{"compound": "Mg5RhCu", "space_group": "No. 123", "system": "in the Mg5RhAg lattice", "method": "PBEsol", "theoretical band gap [eV]": 0.00}
{"compound": "C14H20CuF12N2O2", "space_group": "P2/c", "system": "at 1.5 GPa", "method": "HSE06+D3(BJ)", "theoretical band gap [eV]": 3.76}
{"compound": "C10HgMn2O10", "space_group": "No. 2", "method": "GW (G₀W₀@r2SCAN)", "theoretical band gap [eV]": 4.57}
{"compound": "BaLa2MgS5", "space_group": "I4/mcm", "method": "HSE06", "theoretical band gap [eV]": 2.31}
{"compound": "C10H7F2N3O", "space_group": "No. 2", "method": "r2SCAN+rVV10", "theoretical band gap [eV]": 3.43}
{"compound": "RuFeP4", "space_group": "No. 10", "system": "under biaxial strain of +1% in the (001) plane", "method": "LDA", "theoretical band gap [eV]": 0.17}
{"compound": "BaCF", "space_group": "No. 12", "system": "+4.5% shear, axes [100] and [010]", "method": "BLYP+D3", "theoretical band gap [eV]": 3.51}
{"compound": "AgAsSe", "space_group": "No. 11", "method": "HSE06", "theoretical band gap [eV]": 0.00}
{"compound": "ZrSn2S4Se2", "space_group": "No. 12", "method": "HSE06", "theoretical band gap [eV]": 1.16}
{"compound": "Zn2Cd2SSeTe2", "space_group": "Amm2", "system": "-2.4% biaxial strain in the (001) plane, other dimensions held", "method": "PBEsol+D3(BJ)", "theoretical band gap [eV]": 0.70}
{"compound": "KNaCdSnS4", "space_group": "No. 82", "system": "+1.5% shear, axes [100] and [001]", "method": "LDA", "theoretical band gap [eV]": 1.80}
{"compound": "ZrIr7", "space_group": "No. 225", "system": "-1% strain applied along the [110] axis", "method": "rMS-RPBEl", "theoretical band gap [eV]": 0.00}
{"compound": "Cs2SrSnGeTe4", "space_group": "No. 8", "method": "ωB97X", "theoretical band gap [eV]": 4.99}
{"compound": "UVC2", "space_group": "No. 62", "system": "+1.5% strain applied along the [001] axis", "method": "HSE06", "theoretical band gap [eV]": 0.00}
{"compound": "Ag3TiF7", "space_group": "No. 160", "method": "revTPSS", "theoretical band gap [eV]": 1.44}
{"compound": "Fe3Pt12Al", "space_group": "No. 123", "system": "under biaxial strain of +0.75% in the (001) plane", "method": "r2SCAN", "theoretical band gap [eV]": 0.00}
{"compound": "TaO", "space_group": "No. 119", "system": "in the VO lattice", "method": "HSE06", "theoretical band gap [eV]": 0.00}
{"compound": "Ti4NbCo5", "space_group": "No. 123", "system": "at 16 GPa", "method": "rMS-RPBEl", "theoretical band gap [eV]": 0.00}
{"compound": "As2Te3", "space_group": "R-3c", "method": "LDA", "theoretical band gap [eV]": 0.00, "measured": "As2Te3 (C2/m): band gap = 1.0 eV (298 K)"}
{"compound": "CrZn", "space_group": "P4/nmm", "system": "on the lattice of CrAl", "method": "SCAN+rVV10", "theoretical band gap [eV]": 0.00}
{"compound": "SrCaIrPtSn4", "space_group": "Amm2", "system": "-1% biaxial strain in the (001) plane", "method": "HISS", "theoretical band gap [eV]": 0.00}
{"compound": "Ti2ZnN", "space_group": "No. 194", "system": "+2.25% shear, axes [0001] and [11-20]", "method": "PBEsol", "theoretical band gap [eV]": 0.00}
{"compound": "LiLuNiSn", "space_group": "No. 216", "method": "HSE06", "theoretical band gap [eV]": 0.60}
{"compound": "Hf3NbC2Si2", "space_group": "No. 187", "method": "WC", "theoretical band gap [eV]": 0.00}